According to GLLB-SC, BaNa2GeSSe3 [Cm] (+2% biaxial strain in the (001) plane, other dimensions held) has an electron effective mass m* of 0.56 m0.
According to DFT (r2SCAN), TaMo2B2 [P4/mbm] (+0.8% biaxial strain in the (001) plane) has a volume of 11.9 Å^3/atom.
At the r2SCAN+SOC level, AgCuAl4 [C2/m, monoclinic] shows a calculated band gap of 0.00 eV.
According to DFT-PBEsol, Lu3NiGa2Mg3 [P-62m, hexagonal] (remark: doubtful) has an electronic DOS in a window of about ±0.2 eV centered on the Fermi energy of 0.583 states/eV per atom.
According to hybrid DFT (HSE06), Sc5Co4Sb [P4/mmm, tetragonal] (no spin) has a calculated band gap of 0.00 eV.
According to PET-OMat-S (machine-learned potential), Sr3SiH2 [Cmcm, orthorhombic] has a lowest optical phonon frequency at Γ (imaginary shown as negative) of 56.56 cm⁻¹.
According to hybrid DFT (HSE06), Cd3Zn5S4Se4 [P3m1, trigonal] (at 4 GPa) has a dilatation ΔV/V of -5.638 %.
According to SOGGA, TiAg2Al [Fm-3m, cubic] has an electronic DOS in a window of about ±0.2 eV centered on the Fermi energy of 0.558 states/eV per atom, a mean magnitude of the group velocity on the Fermi surface of 4.071 10⁵ m/s, a G_VRH of 35.17 GPa, a Young's modulus (Voigt–Reuss–Hill average) of 96.99 GPa, an elastic constant C11 of 142.5 GPa and an elastic constant C12 of 129.0 GPa.
According to DFT (r2SCAN), Pb2Zn6Se4Te3S [Fmm2, orthorhombic] (remark: doubtful) has a directionally averaged hole effective mass (harmonic mean) of 0.911 m0.
According to rev-vdW-DF2, Ga2SeS [P21/m] has a calculated band gap of 0.96 eV.
According to rVV10, C6FI2N3O6 [C2] (at 2 GPa) (remark: doubtful: two programs disagree under rVV10) has an electron effective mass m* of 3.97 m0.
At the MACE-MPA-0 (machine-learned potential) level, Ge4SO7 [R3, rhombohedral] shows a bulk modulus B_0 of 183 GPa.